First-principles data

Crystal  Space group  System  observed  Functional  Remark  Result
YZn2MoO6  P-1  -  -  r²SCAN  -  E_f -2.32 eV atom⁻¹
trigonal V₂Mn₃Ga(112̄1)  P3̄m1  -  -  r²SCAN  -  WF 4.02 eV
tetragonal CaY₃Co₄C₄  P4̄2m  -  -  r²SCAN  -  volume per atom 15.4 A^3/atom
orthorhombic Ti₂NiB₃(111)  Pmmm  NSP calculation  -  r²SCAN  -  surface energy γ 3.01 J/m²
cubic ZrNbF₆  Fm3̄m  -  -  HSE06  -  computed electronic band gap 1.95 eV
orthorhombic Re₉Ge  Amm2  -  -  r²SCAN  -  net magnetization 0.00 μB/atom
ZnScNb2N5  Cm  -  -  r²SCAN  -  E_f -1.08 eV atom⁻¹
tetragonal SrLa₅Ni₂N₆  P4/mmm  -  -  r²SCAN  -  crystallographic density D_x 6.57 g/cm3; formation energy ΔE_cp relative to the most competing phases 5 meV per atom; atomisation energy per atom 5.49 eV atom⁻¹; total density of states (TDOS) at E_F 0.20 per eV per atom
CaBi2SiO6  P21/c  -  -  r²SCAN  -  volume per atom 14.5 A^3/atom
monoclinic YAlSiO₅  P2₁/c  -  -  r²SCAN  -  computed electronic band gap 5.72 eV
rhombohedral RhAu₃Sb₂  R3̄m  -  -  r²SCAN+rVV10  -  E_f -0.09 eV atom⁻¹
triclinic SrSiB₂O₆  P1  -  -  r²SCAN  -  E_f -2.92 eV atom⁻¹
Ti2CrSn4  Pbcm  -  -  r²SCAN  -  volume per atom 21.1 A^3/atom
monoclinic Gd₂Ni₂O₅  P2₁/c  -  -  r²SCAN+U  -  volume per atom 12.6 A^3/atom
tetragonal BaNiN  P4₂/mmc  double counting: following, bands: pbesol, kelvin: 600  -  PBEsol+DMFT at 600 K  -  proportion of states on the magnetic ions at the poorer edge of the DMFT band gap, defined as 0 if the gap is absent or set by a broad band 0.00 %
Rh2Se3  R-3c  -  -  r²SCAN+rVV10  -  bulk modulus B_0 134 GPa
trigonal Na₈ZnMn₂O₃F₈  P3m1  -  -  r²SCAN+U  -  volume per atom 12.4 A^3/atom
Ru3B4  R-3m  -  -  r²SCAN  -  E_f -0.33 eV atom⁻¹
trigonal In₂N  P3̄m1  -  -  r²SCAN  -  E_f 0.19 eV atom⁻¹
cubic Cr₂NiIn  F4̄3m  -  -  r²SCAN  -  net magnetization 0.20 μB/atom
rhombohedral SmPt₃Al₉  R32  -  -  PBEsol  -  crystallographic density D_x 7.13 g/cm3; formation energy ΔE_cp relative to the most competing phases 4 meV per atom; total density of states (TDOS) at E_F 0.15 per eV per atom
cubic trimanganese silicide (Mn₃Si)  Pm3̄n  -  -  r²SCAN  -  bulk modulus B_0 81 GPa
Sc2SnO5  P21/c  -  -  r²SCAN  -  volume per atom 11.3 A^3/atom
SrCaS2  I41/amd  -  -  HSE06  -  computed electronic band gap 3.45 eV
hexagonal SrCaAu₂As₂  P6̄m2  -  -  G₀W₀@HSE06 with spin-orbit coupling  -  G₀W₀ margin of the topological class 0.16 eV
Sc2Re  Pm  -  -  r²SCAN  the magnetic order is undecided  net magnetization 0.29 μB/atom
tetragonal V₃O₄(001)  I4/mmm  -  -  r²SCAN  -  surface energy γ 1.37 J/m²
monoclinic CaCuO₂  C2  -  CaCuO2 (P4/mmm): ordered moment 0.51 μB (for Cu)  r²SCAN+U  -  largest site-resolved magnetic moment 0.59 μ_B; saturation magnetization 0.00 T
monoclinic Au₃SbSe₄  P2₁/m  -  -  r²SCAN+rVV10  -  E_f -0.05 eV atom⁻¹
tetragonal Cu₃BeTe₄(001)  I4̄2m  -  -  r²SCAN+rVV10  -  surface energy γ 0.47 J/m²
tetragonal NiPd₃Cu₂  P4/mmm  u: 7.1, double counting: fixed, bands: r2scan, kelvin: 600  -  r²SCAN+DMFT at 600 K with U = 7.1 eV and a fixed double counting  -  proportion of states on the magnetic ions at the poorer edge of the DMFT band gap, defined as 0 if the gap is absent or set by a broad band 0.00 %
tetragonal BaCu₃O₄  P4/mmm  -  -  r²SCAN  -  E_f -1.29 eV atom⁻¹